DFT results

Q: What does LDA give for V2Cr3 (I4/mmm) (+1% biaxial strain in the (110) plane)?
A: The average DOS within approximately ±0.2 eV of the Fermi level is 0.627 states/eV per atom, the E_strain is 2.459 meV/atom and the average in-plane stress (tensile positive) is 3.406 GPa.

Q: What does CAM-B3LYP give for hexagonal BaCuSb (P6̄m2, hexagonal)?
A: The atomic volume is 30 A^3/atom.

Q: What does HSE06 give for rhombohedral Ba₂Mg₃Al (R3̄m, rhombohedral) (remark: without LO-TO splitting)?
A: The highest-frequency Γ mode without LO–TO splitting is 218 cm-1.

Task: estimate the r²SCAN result for LaYPdCu (Amm2).
Answer: formation energy -0.5 eV/atom

Q: What does PBEsol give for LuSi (Cmcm)?
A: The atomic volume is 19 A^3/atom.

Q: What does HSE06 give for Mg2ScZrAu2Cu2 (P-4m2) (on the lattice of Mg2ScZrAu2Ag2)?
A: The average DOS within approximately ±0.2 eV of the Fermi level is 0.544 states/eV per atom.

Task: estimate the LDA result for tetragonal MgLiAgTiSe₄ (I4̄, tetragonal).
Answer: energy relative to the composition-weighted average of MgAg₂TiSe₄ and MgLi₂TiSe₄ in their I4̄ forms -2.930 meV/atom

Q: What does PET-MAD-S 1.6 (machine-learned potential) give for trigonal Zr₃C₂ (P3̄m1, trigonal) (+1.5% equibiaxial strain in (112̄0))?
A: The E_strain is 5.721 meV/atom and the average in-plane stress (tensile positive) is 3.733 GPa.

Q: What does TASK give for trigonal Sc₂S₂Te (P3̄m1, trigonal)?
A: The CBM effective mass is 0.82 m_0.

Q: What does SevenNet-0 (machine-learned potential) give for tetragonal CuAuSn (P4₂/mmc, tetragonal) (remark: doubtful: it relaxed to a cell whose proportions differ from the given one's by over 8%)?
A: The max. Γ phonon freq. (computed cell) is 190.0 cm-1.

Q: What does PBEsol give for orthorhombic BaCdSnO₄ (Pmc2₁, orthorhombic)?
A: The formation energy is -1.8 eV/atom.

Task: estimate the GAM result for rhombohedral Y₂S₃ (R3̄c, rhombohedral).
Answer: theoretical bandgap 2.7 eV
In the lab, Y2S3 (monoclinic, P21/m) shows a band gap of 2.58 eV.

Task: estimate the HSE06 result for monoclinic MnCoNi₁₀ (C2/m, monoclinic).
Answer: atomic volume 11 A^3/atom

Task: estimate the r²SCAN result for rhombohedral Ta₄Cr (R3̄m, rhombohedral).
Answer: average DOS within approximately ±0.2 eV of the Fermi level 1.065 states/eV per atom

Task: estimate the r²SCAN result for monoclinic OsRuSe₄ (P2₁/c, monoclinic).
Answer: density ρ 9.447 g/cm³, average nearest-neighbour interatomic distance 2.483 Å, cell length a 5.976 Å, b lattice parameter 5.976 Å, c 5.976 Å and conventional-cell β 90.11 °

Task: estimate the LDA result for tetragonal ScV₂Ga₄ (I4/mmm, tetragonal).
Answer: atomic volume 15 A^3/atom

Task: estimate the r²SCAN+D3(BJ)-ATM result for tetragonal SrCaTi₂N₄ (P4mm, tetragonal).
Answer: lowest Γ-point phonon frequency excluding acoustic modes (imaginary reported as negative) 118.7 cm-1

Q: What does HSE06 give for tetragonal HfMo₃ (P4/mmm, tetragonal)?
A: The formation energy is 0.1 eV/atom.

Task: estimate the PBEsol result for tetragonal Li₂BaSnO₄ (I4̄2m, tetragonal).
Answer: lowest Γ-point phonon frequency excluding acoustic modes (imaginary reported as negative) 131.8 cm-1, direction-averaged optical dielectric constant 3.805, isotropically averaged refractive index n(λ → ∞) 1.951 and birefringence (ne − no) 0.043

Q: What does PBEsol give for RbZnSb (F-43m)?
A: The formation energy is 0.0 eV/atom.

Q: What does r²SCAN give for Ca2AuGa3 (Cm)?
A: The intrinsic resistivity at 300 K is 31 μΩ·cm.

Task: estimate the BEEF-vdW result for trigonal In₂Al₄P₃Sb₃ (P3m1, trigonal) (-1% equibiaxial strain in (112̄0)).
Answer: atomic volume 27 A^3/atom

Task: estimate the PBEsol result for Ca2LaTaSe6 (R-3) (remark: without LO-TO splitting).
Answer: highest-frequency Γ mode without LO–TO splitting 236 cm-1

Task: estimate the r²SCAN result for ZrWCoSi2 (I-4m2) (-1.5% biaxial strain in the (110) plane).
Answer: total magnetic moment per atom 0.4 μ_B/atom

Q: What does SevenNet-0 (machine-learned potential) give for monoclinic InAl₃P₂Sb₂ (Cm, monoclinic) (-2% equibiaxial strain in (001)) (remark: without LO-TO splitting)?
A: The highest-frequency Γ mode without LO–TO splitting is 413 cm-1.

Task: estimate the r²SCAN+D3(BJ) result for hexagonal ZrVAs₂ (P6₃mc, hexagonal) (at the lattice parameters of ZrTiAs₂).
Answer: total magnetic moment per atom 0.5 μ_B/atom

Task: estimate the PBEsol result for rhombohedral LuAuF₆ (R3̄, rhombohedral) (at the lattice parameters of YAuF₆).
Answer: theoretical bandgap 0.0 eV

Q: What does optPBE-vdW give for trigonal VMn₃Ge₂C₂ (P3m1, trigonal)?
A: The formation energy is -0.2 eV/atom.

Q: What does PBEsol give for rhombohedral RbK₂LaBr₆ (R3, rhombohedral) (-1% equibiaxial strain in (0001))?
A: The theoretical bandgap is 4.2 eV.

Q: What does TASK give for rhombohedral Na₄SrP₂ (R3̄m, rhombohedral)?
A: The theoretical bandgap is 2.7 eV.

Q: What does optB88-vdW give for monoclinic Cd₃Zn₂STe₄ (Cm, monoclinic)?
A: The formation energy is -0.5 eV/atom.

Task: estimate the PET-OMat-S (machine-learned potential) result for C15 TiCr₂.
Answer: lowest Γ-point phonon frequency excluding acoustic modes (imaginary reported as negative) 230.9 cm-1